DFT results

ωB97M-V//ωB97X-D3(BJ) gives the gas-phase dissociation RhCp(C2H4) → RhCp + C2H4 (remark: not checked against measurements) a 0 K bond dissociation energy of 1.66 eV. B2GP-PLYP-D3(BJ)//ωB97X-D3(BJ) gives the gas-phase dissociation i-C3F7 → CF3CF + CF3 (parent molecule: heptafluoroisopropyl radical) (remark: not checked against measurements) a 0 K bond dissociation energy of 3.75 eV. B2GP-PLYP-D3(BJ)//ωB97X-D3(BJ) gives the dissociation of AgCl(PH₃) into Ag(PH₃) and Cl in the gas phase (remark: not checked against measurements) a 0 K bond dissociation energy of 4.29 eV. CCSD(T)//ωB97X-D3(BJ) predicts that the dissociation of SeI₂ into SeI and I in the gas phase (remark: not checked against measurements) has a 0 K bond dissociation energy of 1.46 eV. r2SCAN-D4//ωB97X-D3(BJ) gives the gas-phase dissociation SeCl(OiPr) → SeCl + OiPr (remark: not checked against measurements) a 0 K bond dissociation energy of 2.28 eV. B2GP-PLYP-D3(BJ)//ωB97X-D3(BJ) predicts that the gas-phase dissociation APTES → CH3CH2OSi(CH2CH2)(OCH2CH3)2 + CH2NH2 (parent molecule: (3-aminopropyl)triethoxysilane) (remark: not checked against measurements) has a 0 K bond dissociation energy of 3.28 eV. ωB97M-V//ωB97X-D3(BJ) predicts that bond scission in a free MoCl(OH) molecule to form MoCl and OH (remark: not checked against measurements) has a 0 K bond dissociation energy of 4.03 eV. PBE0-D3(BJ)//ωB97X-D3(BJ) gives bond scission in a free TiCl₃(NSi₂H₆) molecule to form TiCl₃ and NSi₂H₆ (remark: not checked against measurements) a 0 K bond dissociation energy of 3.66 eV. PBE0-D3(BJ)//ωB97X-D3(BJ) predicts that bond scission in a free CF₃OCF₃ molecule to form CF₃O and CF₃ (parent molecule: bis(trifluoromethyl) ether) (remark: not checked against measurements) has a 0 K bond dissociation energy of 4.31 eV. PBE0-D3(BJ)//ωB97X-D3(BJ) predicts that the gas-phase dissociation HNMe2 → CH2NHMe + H (parent molecule: dimethylamine) (remark: not checked against measurements) has a 0 K bond dissociation energy of 3.73 eV. B2GP-PLYP-D3(BJ)//ωB97X-D3(BJ) predicts that the gas-phase dissociation Mo(NtBu)H → MoH + NtBu (remark: not checked against measurements) has a 0 K bond dissociation energy of 4.32 eV. CCSD(T)//ωB97X-D3(BJ) predicts that the gas-phase dissociation HNEt2 → CH3CHNHCH2CH3 + H (parent molecule: diethylamine) (remark: not checked against measurements) has a 0 K bond dissociation energy of 3.90 eV. CCSD(T)//ωB97X-D3(BJ) predicts that the gas-phase dissociation Se(vinyl)Cl → Se(vinyl) + Cl (remark: not checked against measurements) has a 0 K bond dissociation energy of 2.51 eV. PBE0-D3(BJ)//ωB97X-D3(BJ) gives the gas-phase dissociation SiCpCl3 → SiCpCl2 + Cl (remark: not checked against measurements) a 0 K bond dissociation energy of 4.64 eV. B2GP-PLYP-D3(BJ)//ωB97X-D3(BJ) gives the gas-phase dissociation LaCl2 → LaCl + Cl (remark: not checked against measurements; a ground state's spin is unsure) a 0 K bond dissociation energy of 5.24 eV. r2SCAN-D4//ωB97X-D3(BJ) predicts that the splitting of LaS(g) into atomic lanthanum and atomic sulfur (remark: not checked against measurements; includes a large, rough spin-orbit shift; an atom's spin-orbit lowering may be too small) has a 0 K bond dissociation energy of 5.71 eV. PBE0-D3(BJ)//ωB97X-D3(BJ) gives bond scission in a free SeH(CF₃) molecule to form SeH and CF₃ (remark: not checked against measurements) a 0 K bond dissociation energy of 2.64 eV. CCSD(T)//ωB97X-D3(BJ) predicts that bond scission in a free BF₃(NH₃) molecule to form BF₃ and NH₃ (remark: not checked against measurements) has a 0 K bond dissociation energy of 0.82 eV. PBE0-D3(BJ)//ωB97X-D3(BJ) gives the gas-phase homolysis Mn(C3H5) → Mn + C3H5• (allyl) (remark: not checked against measurements) a 0 K bond dissociation energy of 1.28 eV. B2GP-PLYP-D3(BJ)//ωB97X-D3(BJ) predicts that the gas-phase dissociation Hf(tBu)(OMe)3 → Hf(OMe)3 + tBu (remark: not checked against measurements) has a 0 K bond dissociation energy of 2.96 eV. CCSD(T)//ωB97X-D3(BJ) predicts that the gas-phase dissociation SnFI2 → SnI2 + F (remark: not checked against measurements) has a 0 K bond dissociation energy of 3.16 eV. r2SCAN-D4//ωB97X-D3(BJ) predicts that the gas-phase dissociation AlF3(SMe2) → AlF3 + Me2S (remark: not checked against measurements) has a 0 K bond dissociation energy of 1.36 eV. B2GP-PLYP-D3(BJ)//ωB97X-D3(BJ) predicts that the gas-phase dissociation W(OMe) → W + OCH3 (remark: not checked against measurements; includes a large, rough spin-orbit shift; a ground state's spin is unsure) has a 0 K bond dissociation energy of 4.23 eV. B2GP-PLYP-D3(BJ)//ωB97X-D3(BJ) predicts that the gas-phase dissociation GeMe3(StBu) → GeMe2(StBu) + CH3 (remark: not checked against measurements) has a 0 K bond dissociation energy of 3.25 eV. CCSD(T)//ωB97X-D3(BJ) predicts that the splitting of IrO(g) into atomic iridium and atomic oxygen (remark: not checked against measurements; some of this molecule's thresholds have a large triples correction; includes a large, rough spin-orbit shift; a ground state's spin is unsure) has a 0 K bond dissociation energy of 4.63 eV. B2GP-PLYP-D3(BJ)//ωB97X-D3(BJ) predicts that the gas-phase dissociation GaMe3(AsH3) → GaMe2(AsH3) + CH3 (remark: not checked against measurements) has a 0 K bond dissociation energy of 3.22 eV. r2SCAN-D4//ωB97X-D3(BJ) gives the gas-phase dissociation AlF3(CO) → AlF3 + CO (remark: not checked against measurements) a 0 K bond dissociation energy of 0.67 eV. r2SCAN-D4//ωB97X-D3(BJ) predicts that the gas-phase dissociation Zr(tBu)Cl3 → ZrCl3 + tBu (remark: not checked against measurements) has a 0 K bond dissociation energy of 2.43 eV. ωB97M-V//ωB97X-D3(BJ) gives the gas-phase dissociation AlCpH2 → AlH2 + Cp (remark: not checked against measurements) a 0 K bond dissociation energy of 3.50 eV. B2GP-PLYP-D3(BJ)//ωB97X-D3(BJ) predicts that the gas-phase dissociation Ta(O)Me3 → Ta(O)Me2 + CH3 (remark: not checked against measurements) has a 0 K bond dissociation energy of 3.49 eV. CCSD(T)//ωB97X-D3(BJ) predicts that the gas-phase dissociation ZnMeBr → ZnMe + Br (remark: not checked against measurements) has a 0 K bond dissociation energy of 4.19 eV. ωB97M-V//ωB97X-D3(BJ) gives the gas-phase dissociation SnEt4 → SnEt3 + C2H5 (remark: not checked against measurements) a 0 K bond dissociation energy of 2.77 eV.